DFT results

Calculations on aqueous [Fe(C2O4)(OH)(H2O)3]⁻ (octahedral, quintet, ligand bound by 2 carboxyl O; ligand, in any protonation state: oxalate) with B3LYP-D4/C-PCM with no outer waters yield a length of the shortest bond between Fe and a carboxyl O of the ligand of 2.124 Å, a length of the longest iron–carboxyl oxygen bond of 2.186 Å, a bond distance between iron and the hydroxyl oxygen of 1.956 Å, a shortest Fe–Ow bond distance of 2.240 Å and a largest Fe–Ow bond distance of 2.276 Å.